Simulation summary

gallium arsenide (No. 216), ordered alloy with Bi on 1 of 8 As sites, neutral Ga8As7Bi supercell, space group F-43m, (111)[11-2] shear, all other stress components relaxed by DFT-r2SCAN => strain along the plane normal under 21% shear 0.2 %, strain along the plane normal under 24.5% shear 0.1 %, strain along the plane normal under 28% shear 0.0 %, strain along the plane normal under 31.5% shear -0.3 %, strain along the plane normal under 35% shear -0.5 %, strain along the plane normal under 38.5% shear -0.7 %
InP (F-43m), ordered alloy with As on 1 of 8 P sites, neutral In8P7As cell of symmetry F-43m, in shear on (111) along [11-2], other stresses relaxed by DFT-r2SCAN => strain along the plane normal under 1.4% shear 0.0 %, strain along the plane normal under 3.5% shear 0.0 %, strain along the plane normal under 7% shear 0.0 %, strain along the plane normal under 10.5% shear 0.0 %, strain along the plane normal under 14% shear -0.1 %, strain along the plane normal under 17.5% shear -0.2 %
Ru (P63/mmc), in shear on (0001) along [2-1-10], other stresses relaxed by DFT-r2SCAN (remark: past the first instability in r2SCAN) => strain along the plane normal under 10.5% shear 0.8 %, strain along the plane normal under 14% shear 1.4 %, strain along the plane normal under 15.9% shear 1.7 %, strain along the plane normal under 17.5% shear 2.0 %, strain along the plane normal under 18.4% shear 2.2 %, strain along the plane normal under 19.2% shear 2.3 %